Calculated properties

Within r2SCAN meta-GGA, the (0001) facet of RhLa (space group #194) is found to have a surface energy of 0.4 J/m2. The (021) facet of Zn3SbTe2 (space group #36) was studied in r²SCAN+rVV10, where its surface energy equals 0.4 J/m2. Within r2SCAN meta-GGA, the (01-12) facet of Al2SrC2 (space group #164) is found to have a surface energy of 1.2 J/m2. The (22-1) facet of SiTeS (space group #9) was studied in r²SCAN+rVV10 (remark: may be polar), where its surface energy equals 0.6 J/m2. Within r²SCAN+rVV10, the (111) surface of Rb2HgI2Cl2 (space group P21/m) is found to have a surface energy of 0.2 J/m2. Within r2SCAN meta-GGA, the (20-21) facet of Ir3Os (space group #194) is found to have a surface energy of 2.8 J/m2. The (100) facet of ZrInCuSe2S (space group #62) was studied in r²SCAN+rVV10, where its surface energy equals 0.3 J/m2. Within r2SCAN meta-GGA, the (110) surface of AcCoSi (space group P213) (no spin) is found to have a surface energy of 1.2 J/m2. Within r²SCAN+rVV10, the (12-32) facet of CO2TeF6 (space group #148) is found to have a surface energy of 0.1 J/m2. The (021) facet of Al5O3N3 (space group #25) was studied in r2SCAN meta-GGA (remark: may be polar), where its surface energy equals 2.3 J/m2. Within r2SCAN meta-GGA, the (110) facet of Pt4Co5Mn (space group #5) is found to have a surface energy of 2.0 J/m2. Within r²SCAN+rVV10, the (01-12) facet of Bi3Sr3Ba4KTe3 (space group #146) (remark: perhaps lowered by a distortion) is found to have a surface energy of 0.6 J/m2. Within r²SCAN+rVV10, the (01-12) facet of Bi3Pt3Ba8 (space group #146) is found to have a surface energy of 0.6 J/m2. The (100) surface of Nd2Os3B5 (space group C2) was studied in r2SCAN meta-GGA, where its surface energy equals 1.7 J/m2. The (013) facet of C2O7S (space group #5) was studied in r²SCAN+rVV10, where its surface energy equals 0.1 J/m2. Within r2SCAN meta-GGA, the (110) surface of LiMg2Pd (space group Fm-3m) is found to have a surface energy of 1.0 J/m2.